Sn substituting for Si (4-fold site) in ScPt2Si2 [P4/nmm] (1 in 16) was studied in N12 (remark: doubtful: it includes the strain energy of another functional's geometry), where its substitution energy equals 1.14 eV.
An Ag_Ta center in Ta2AlC MAX phase [P6_3/mmc] (1 out of 16) was studied in DFT-PBEsol, where its substitution energy equals 3.32 eV.
Within r²SCAN+SOC, Y substituting for Sc in ScRhIn5 [P4/mmm] (1 in 4) is found to have a substitution energy of -0.53 eV.
A Ti_Nb center (site 1 of 2) in monoclinic Nb3Ni5Sb5 [C2] (1 out of 6) was studied in GAM, where its substitution energy equals -0.36 eV.
Within DFT-r2SCAN, a Cl_P center (site 2 of 7) in trigonal TaNbMo5P7 [P3m1] (1 out of 21) is found to have a substitution energy of 2.27 eV.
Within r²SCAN+rVV10, a Pd_V center in orthorhombic TaVO5 [Pnma] (1 out of 4) (remark: doubtful: it includes the strain energy of another functional's geometry) is found to have a substitution energy of 11.57 eV.
Within DFT-HSE06, N substituting for C (site 1 of 4) in Si2C [Cm] (1 in 12) (remark: doubtful: it includes the strain energy of another functional's geometry) is found to have a substitution energy of 0.77 eV.
A Ti_Mo center in rhombohedral Ta4Mo2RuCo [R-3m] (1 out of 8) was studied in DFT-HSE06, where its substitution energy equals 0.99 eV.
A La_Ba center in rhombohedral Ba2BiI [R-3m] (1 out of 14) was studied in DFT (LDA) (remark: doubtful: it includes the strain energy of another functional's geometry), where its substitution energy equals 0.44 eV.
Within DFT-r2SCAN, Mg substituting for Ag (4-fold site) in Ag6GeSO8 [I41/amd] (1 in 12) is found to have a substitution energy of -3.91 eV.
Co substituting for Cr (site 2 of 2) in Cr2WMoC4 [Pmm2] (1 in 8) was studied in DFT-HSE06 (remark: doubtful: it includes the strain energy of another functional's geometry), where its substitution energy equals 1.57 eV.
A Mo_Cr center (site 1 of 2) in tetragonal AgBiCr2O8 [I-4] (1 out of 8) was studied in DFT-PBEsol, where its substitution energy equals -0.96 eV.
Within r²SCAN+D3(BJ), a Sn_Al center (site 6 of 7) in monoclinic Al7P5As2 [Cm] (1 out of 21) (remark: doubtful) is found to have a substitution energy of 2.20 eV.
A Cu_Rh center (13-fold site) in tetragonal MoRh3Al2 [P4/mmm] (1 out of 12) was studied in DFT-r2SCAN, where its substitution energy equals 1.52 eV.
Within SevenNet-0 (machine-learned potential), a Ru_Ni center (site 4 of 5) in tetragonal NbNi14Zn [P4/mmm] (1 out of 28) is found to have a substitution energy of 0.71 eV.
Within DFT-PBEsol, an Au_Pd center (next to 8 Pd and 4 Pt) in tetragonal Pt2Pd3 [I4/mmm] (1 out of 15) is found to have a substitution energy of 0.02 eV.